crystal & space group & case & theory & remark & result \\
\hline
KRbMg2Ag2Te4 & C222 & - & PBEsol & - & shear modulus (Hill average) 9.98 GPa; Young's modulus (Hill average) 26.24 GPa; highest zone-centre vibration of the computed cell 255.7 cm⁻¹; energy of mixing from RbMgAgTe2 and KMgAgTe2 in the I-4m2 structure 0.643 meV/atom; Poisson's ratio (Hill average) 0.314; longitudinal speed of sound in a polycrystal 2.733 km/s \\
RbK2Cu3As2 & R-3m & - & MACE-MPA-0 (machine-learned potential) & - & shear modulus (Hill average) 11.20 GPa; Young's modulus (Hill average) 28.76 GPa; elastic constant C11 36.86 GPa; elastic constant C12 11.89 GPa; elastic constant C13 15.71 GPa; elastic constant C33 39.95 GPa \\
Mg5Ag3 & Cmmm & - & PET-OMat-S (machine-learned potential) & - & shear modulus (Hill average) 24.05 GPa; Young's modulus (Hill average) 62.57 GPa; Poisson's ratio (Hill average) 0.301; longitudinal speed of sound in a polycrystal 4.202 km/s; transverse speed of sound in a polycrystal 2.242 km/s; elastic Debye temperature 277.9 K \\
delafossite AgAlO2 & R-3m & at 6 GPa & PBEsol & - & shear modulus (Hill average) 64.81 GPa; Young's modulus (Hill average) 175.3 GPa; elastic constant C11 342.6 GPa; elastic constant C12 102.6 GPa; elastic constant C13 90.97 GPa \\
Fe2CoMn2Ni & P4mm & - & MACE-MPA-0 (machine-learned potential) & - & shear modulus (Hill average) 103.9 GPa; Young's modulus (Hill average) 257.6 GPa; elastic constant C11 321.9 GPa; elastic constant C12 43.99 GPa; elastic constant C13 119.5 GPa; elastic constant C33 277.2 GPa \\
Y4Si2N & I4/mmm & - & PET-OMAD-S (machine-learned potential) & - & shear modulus (Hill average) 53.61 GPa; Young's modulus (Hill average) 133.2 GPa; elastic constant C11 191.8 GPa; elastic constant C12 31.46 GPa; elastic constant C13 41.87 GPa; elastic constant C33 163.4 GPa \\
Cs2BaH4 & I4/mmm & - & PET-MAD-S 1.6+D3(BJ) (machine-learned potential) & - & shear modulus (Hill average) 8.50 GPa; Young's modulus (Hill average) 20.94 GPa; elastic constant C11 34.22 GPa; elastic constant C12 1.24 GPa; elastic constant C13 4.55 GPa; elastic constant C33 27.89 GPa \\
Hg6SSe2Te3 & Pm & - & PBEsol & - & shear modulus (Hill average) 13.90 GPa; Young's modulus (Hill average) 37.91 GPa; Poisson's ratio (Hill average) 0.364; longitudinal speed of sound in a polycrystal 2.858 km/s; transverse speed of sound in a polycrystal 1.322 km/s; elastic Debye temperature 141.2 K \\
MgAu2ZnIn & P3m1 & - & PET-MAD-S 1.6 (machine-learned potential) & - & shear modulus (Hill average) 25.37 GPa; Young's modulus (Hill average) 69.06 GPa; elastic constant C11 116.1 GPa; elastic constant C12 57.94 GPa; elastic constant C13 58.41 GPa; elastic constant C33 175.8 GPa \\
CaSnSe2 & R-3m & - & PET-OMAD-S (machine-learned potential) & - & shear modulus (Hill average) 28.40 GPa; Young's modulus (Hill average) 71.92 GPa; elastic constant C11 83.61 GPa; elastic constant C12 26.74 GPa; elastic constant C13 40.27 GPa; elastic constant C33 80.51 GPa \\
NiCo2Ga3 & P4/mmm & - & PET-OMat-S (machine-learned potential) & - & shear modulus (Hill average) 55.30 GPa; Young's modulus (Hill average) 149.1 GPa; elastic constant C11 224.7 GPa; elastic constant C12 115.9 GPa; elastic constant C13 152.9 GPa; elastic constant C33 179.6 GPa \\
NbWV2Ge2 & P4mm & - & PET-MAD-S 1.6 (machine-learned potential) & doubtful: the cell is unstable against strain in DFT & shear modulus (Hill average) 47.18 GPa; Young's modulus (Hill average) 130.9 GPa; elastic constant C11 224.8 GPa; elastic constant C12 222.7 GPa; elastic constant C13 117.0 GPa; elastic constant C33 376.5 GPa \\
Ni2CuIn3 & P-3m1 & - & PET-OMat-S (machine-learned potential) & - & shear modulus (Hill average) 28.32 GPa; Young's modulus (Hill average) 77.74 GPa; elastic constant C11 150.4 GPa; elastic constant C12 84.02 GPa; elastic constant C13 70.94 GPa; elastic constant C33 163.8 GPa \\
Ba3MgO4 & R-3c & - & MACE-MPA-0 (machine-learned potential) & - & shear modulus (Hill average) 30.70 GPa; Young's modulus (Hill average) 79.78 GPa; elastic constant C11 124.1 GPa; elastic constant C12 52.50 GPa; elastic constant C13 44.19 GPa; elastic constant C33 81.75 GPa \\
half-Heusler HfPtGe & - & - & PET-OMAD-S (machine-learned potential) & - & shear modulus (Hill average) 58.56 GPa; Young's modulus (Hill average) 156.3 GPa; elastic constant C11 212.7 GPa; elastic constant C12 129.2 GPa; elastic constant C44 73.49 GPa; Poisson's ratio (Hill average) 0.334 \\
Cu2Ga2SO3 & Cm & - & SevenNet-0 (machine-learned potential) & - & shear modulus (Hill average) 29.22 GPa; Young's modulus (Hill average) 78.66 GPa; Poisson's ratio (Hill average) 0.346; longitudinal speed of sound in a polycrystal 4.626 km/s; transverse speed of sound in a polycrystal 2.246 km/s; elastic Debye temperature 324.5 K \\